the fourth transition state in the aqueous cleavage of the Si-O bond of SiF3-OSi(OH)3 (a cluster model of SiO2) by HF2⁻, 3 further explicit waters, etchant at 1 mol/L, associative path; at this point: Si-O breaks
functional: ωB97M-V/SMD//B3LYP-D4
bond order (Wiberg) of the Si–O linkage to the departing fragment: 0.03
q_IAO(central Si): 2.09 e
IAO charge on the leaving O: -0.93 e

third transition state in the aqueous cleavage of the Si-O bond of SiF2-O in the ring SiF2O(SiH2O)3 (a cluster model of SiO2) by HF, 3 further explicit waters, etchant at 1 mol/L, associative path; at this point: H transfer
functional: ωB97M-V/SMD//B3LYP-D4
bond order (Wiberg) of the Si–O linkage to the departing fragment: 0.59
q_IAO(central Si): 1.95 e
IAO charge on the leaving O: -1.00 e

first transition state in the aqueous cleavage of the Si-O bond of SiH(SiH3)2-OH (a cluster model of silicon) by HF2⁻, 3 further explicit waters, etchant at 1 mol/L, associative path; at this point: Si-F forms and 2 H transfers
functional: ωB97M-V/SMD//B3LYP-D4
bond order (Wiberg) of the Si–O linkage to the departing fragment: 0.71
q_IAO(central Si): 0.75 e
IAO charge on the leaving O: -0.89 e
Wiberg index of the developing Si···F bond: 0.19

first transition state in the aqueous cleavage of the Si-O bond of SiF3-OSi(NH2)3 (a cluster model of silicon oxynitride) by water, 3 further explicit waters, in pure water, associative path; at this point: Si-O forms
functional: ωB97M-V/SMD//B3LYP-D4
bond order (Wiberg) of the Si–O linkage to the departing fragment: 0.81
q_IAO(central Si): 2.11 e
IAO charge on the leaving O: -1.01 e
Wiberg index of the developing Si···O bond: 0.08

third intermediate in the aqueous cleavage of the Si-O bond of SiF3-OSi(OSiH3)3 (a cluster model of SiO2) by HF2⁻, 3 further explicit waters, etchant at 1 mol/L, associative path; at this point: adduct
functional: ωB97M-V/SMD//B3LYP-D4
bond order (Wiberg) of the Si–O linkage to the departing fragment: 0.37
q_IAO(central Si): 2.01 e
IAO charge on the leaving O: -0.85 e

intermediate in the aqueous cleavage of the Si-O bond of Si(OH)3-OSO2OH (a cluster model of SiO2 in sulfuric acid) by H3PO4, 3 further explicit waters, etchant at 1 mol/L, associative path; at this point: adduct
functional: ωB97M-V/SMD//B3LYP-D4
bond order (Wiberg) of the Si–O linkage to the departing fragment: 0.46
q_IAO(central Si): 1.90 e
IAO charge on the leaving O: -0.95 e

first intermediate in the aqueous cleavage of the Si-O bond of Si(CH3)(OH)2-OSiH3 (a cluster model of a low-k organosilicate) by HF, 3 further explicit waters, etchant at 1 mol/L, associative path; at this point: adduct
functional: ωB97M-V/SMD//B3LYP-D4
bond order (Wiberg) of the Si–O linkage to the departing fragment: 0.48
q_IAO(central Si): 1.81 e
IAO charge on the leaving O: -0.99 e
Wiberg bond order of the new Si–F bond: 0.46

the second transition state in the aqueous cleavage of the Si-O bond of Si(OH)2F-OSi(OH)3 (a cluster model of SiO2) by F⁻ with NH4⁺, 3 further explicit waters, etchant at 1 mol/L, its parts already together, associative path; at this point: Si-O breaks
functional: ωB97M-V/SMD//B3LYP-D4
bond order (Wiberg) of the Si–O linkage to the departing fragment: 0.11
q_IAO(central Si): 2.02 e
IAO charge on the leaving O: -1.05 e

the first intermediate in the aqueous cleavage of the Si-O bond of Si(C2H5)(OH)2-OSiH3 (a cluster model of a low-k film or a silane's monolayer) by HF with H3O⁺, 3 further explicit waters, etchant at 1 mol/L, its parts already together, associative path; at this point: adduct
functional: ωB97M-V/SMD//B3LYP-D4
bond order (Wiberg) of the Si–O linkage to the departing fragment: 0.71
q_IAO(central Si): 1.82 e
IAO charge on the leaving O: -1.01 e
Wiberg bond order of the new Si–F bond: 0.51

first intermediate in the aqueous cleavage of the Si-O bond of SiF3-OSi(OH)3 (a cluster model of SiO2) by water (helped by H2SO4), 3 further explicit waters, etchant at 1 mol/L, its parts already together, associative path; at this point: adduct
functional: ωB97M-V/SMD//B3LYP-D4
bond order (Wiberg) of the Si–O linkage to the departing fragment: 0.71
q_IAO(central Si): 2.06 e
IAO charge on the leaving O: -1.02 e

first intermediate in the aqueous cleavage of the Si-O bond of Si(OSi(OH)3)(OH)2-OSi(OH)3 (a cluster model of SiO2) by HF with H3O⁺, 3 further explicit waters, etchant at 1 mol/L, its parts already together, associative path; at this point: adduct
functional: ωB97M-V/SMD//B3LYP-D4
bond order (Wiberg) of the Si–O linkage to the departing fragment: 0.68
q_IAO(central Si): 1.94 e
IAO charge on the leaving O: -1.02 e
Wiberg bond order of the new Si–F bond: 0.49

third transition state in the aqueous cleavage of the Si-O bond of Si(OSiH3)2(NH2)-OSiH3 (a cluster model of silicon oxynitride) by H3PO4, 3 further explicit waters, etchant at 1 mol/L, associative path; at this point: 3 H transfers
functional: ωB97M-V/SMD//B3LYP-D4
bond order (Wiberg) of the Si–O linkage to the departing fragment: 0.59
q_IAO(central Si): 1.79 e
IAO charge on the leaving O: -1.02 e

intermediate in the aqueous cleavage of the Si-O bond of Si(OH)2F-OSi(OH)3 (a cluster model of SiO2) by water (helped by ethylenediamine), 3 further explicit waters, etchant at 1 mol/L, associative path; at this point: adduct
functional: ωB97M-V/SMD//B3LYP-D4
bond order (Wiberg) of the Si–O linkage to the departing fragment: 0.55
q_IAO(central Si): 1.90 e
IAO charge on the leaving O: -1.04 e

the second transition state in the aqueous cleavage of the Si-O bond of Si(OH)3-OAl(OH)2(H2O) (a cluster model of a silicate of Al) by acid hydrolysis with H3O⁺, 3 further explicit waters, etchant at 1 mol/L, associative path; at this point: H transfer
functional: ωB97M-V/SMD//B3LYP-D4
bond order (Wiberg) of the Si–O linkage to the departing fragment: 0.42
q_IAO(central Si): 1.89 e
IAO charge on the leaving O: -0.85 e

the second transition state in the aqueous cleavage of the Si-O bond of Si(OH)2-O in the ring Si(OH)2O(SiH2O)3 (a cluster model of SiO2) by HF2⁻, 3 further explicit waters, etchant at 1 mol/L, associative path; at this point: Si-O breaks and H transfer
functional: ωB97M-V/SMD//B3LYP-D4
bond order (Wiberg) of the Si–O linkage to the departing fragment: 0.38
q_IAO(central Si): 1.91 e
IAO charge on the leaving O: -0.92 e

third intermediate in the aqueous cleavage of the Si-O bond of SiF3-OSiH3 (a cluster model of SiO2) by HCl, 3 further explicit waters, etchant at 1 mol/L, its parts already together, associative path; at this point: adduct
functional: ωB97M-V/SMD//B3LYP-D4
bond order (Wiberg) of the Si–O linkage to the departing fragment: 0.40
q_IAO(central Si): 1.84 e
IAO charge on the leaving O: -0.83 e
Wiberg bond order of the new Si–Cl bond: 0.67

the third transition state in the aqueous cleavage of the Si-O bond of Si(OSiH3)2(OH)-OSiH3 (a cluster model of SiO2) by water (helped by NH4⁺), 3 further explicit waters, etchant at 1 mol/L, associative path; at this point: Si-O breaks
functional: ωB97M-V/SMD//B3LYP-D4
bond order (Wiberg) of the Si–O linkage to the departing fragment: 0.24
q_IAO(central Si): 1.88 e
IAO charge on the leaving O: -0.86 e

second transition state in the aqueous cleavage of the Si-O bond of Si(OH)3-OTi(OH)3 (a cluster model of a silicate of Ti) by acid hydrolysis with H3O⁺, 3 further explicit waters, etchant at 1 mol/L, associative path; at this point: H transfer
functional: ωB97M-V/SMD//B3LYP-D4
bond order (Wiberg) of the Si–O linkage to the departing fragment: 0.53
q_IAO(central Si): 1.89 e
IAO charge on the leaving O: -0.75 e

intermediate in the aqueous cleavage of the Si-O bond of Si(OH)3-OH by HO2⁻ (keeping its O-O bond), 3 further explicit waters, etchant at 1 mol/L, associative path; at this point: adduct
functional: ωB97M-V/SMD//B3LYP-D4
bond order (Wiberg) of the Si–O linkage to the departing fragment: 0.68
q_IAO(central Si): 1.86 e
IAO charge on the leaving O: -0.93 e

intermediate in the aqueous cleavage of the Si-O bond of Si(OSiH3)3-OH (a cluster model of SiO2) by H2O2 (keeping its O-O bond), 3 further explicit waters, etchant at 1 mol/L, associative path; at this point: adduct
functional: ωB97M-V/SMD//B3LYP-D4
bond order (Wiberg) of the Si–O linkage to the departing fragment: 0.41
q_IAO(central Si): 1.86 e
IAO charge on the leaving O: -0.70 e

the third transition state in the aqueous cleavage of the Si-O bond of Si(CH3)2(OH)-OSiH3 (a cluster model of a low-k organosilicate) by HF, 3 further explicit waters, etchant at 1 mol/L, associative path; at this point: Si-O breaks and H transfer
functional: ωB97M-V/SMD//B3LYP-D4
bond order (Wiberg) of the Si–O linkage to the departing fragment: 0.38
q_IAO(central Si): 1.71 e
IAO charge on the leaving O: -0.95 e

first intermediate in the aqueous cleavage of the Si-O bond of Si(OH)3-OSiH3 (a cluster model of SiO2) by water (helped by NH4⁺), 3 further explicit waters, etchant at 1 mol/L, associative path; at this point: adduct
functional: ωB97M-V/SMD//B3LYP-D4
bond order (Wiberg) of the Si–O linkage to the departing fragment: 0.57
q_IAO(central Si): 1.86 e
IAO charge on the leaving O: -1.04 e

aqueous Si(OH)2-O in the ring Si(OH)2O(Si(OH)2O)3, before any attack on the bond shown by the dash
functional: ωB97M-V/SMD//B3LYP-D4
bond order (Wiberg) of the Si–O linkage to the departing fragment: 0.69
q_IAO(central Si): 1.97 e
IAO charge on the leaving O: -1.02 e
HOMO energy level (E_HOMO): -11.429 eV
E_LUMO (possibly a diffuse state): 0.392 eV

fourth transition state in the aqueous cleavage of the Si-O bond of SiF3-OGe(OH)3 (a cluster model of SiGe's oxide) by H3PO4, 3 further explicit waters, etchant at 1 mol/L, associative path; at this point: H transfer
functional: ωB97M-V/SMD//B3LYP-D4
bond order (Wiberg) of the Si–O linkage to the departing fragment: 0.36
q_IAO(central Si): 1.96 e
IAO charge on the leaving O: -0.77 e